transition-state theory on r2SCAN+rVV10 run on clean (110) surface of molybdenum, reaction Ru(PhEt)(Et-chd) → C16H21Ru* + H* (by C-H scission; Ru(PhEt)(Et-chd) = (1-ethyl-1,4-cyclohexadiene)(ethylbenzene)ruthenium), at a gas pressure of 10 Pa, in a 1.12 nm² simulation cell (remark: this method missed its lab check on sticking probabilities; crowded by its periodic images) finished: log10 of the reverse rate constant in s⁻¹ (250 °C) = 5.7, log10 of the reaction probability per collision (250 °C) = 0.0